First-principles data

Within HSE06, Ti at the vanadium position in VRu<sub>2</sub>Si (P4/mmm) (1 out of 8) (remark: doubtful) is found to have an electronic density of states near the Fermi level (within about 0.4 eV) of 0.118 states/eV per atom, a spin polarisation in the vicinity of the Fermi level of 77.93 % and a total magnetization of the cell of 7.028 μB.

Within PBEsol, HfNi<sub>2</sub>Ru<sub>4</sub>Zn (Amm2) is found to have an electronic density of states near the Fermi level (within about 0.4 eV) of 0.960 states/eV per atom, a Hill-averaged shear modulus G<sub>H</sub> of 80.71 GPa, a VRH-averaged elastic modulus E of 216.5 GPa, a highest Γ-point phonon frequency of the simulation cell of 251.2 cm^-1, a mixing enthalpy with respect to P-6m2 HfNi<sub>6</sub>Zn and P-6m2 HfRu<sub>6</sub>Zn of 7.992 meV per atom and a Poisson's ratio (Voigt–Reuss–Hill average) of 0.342.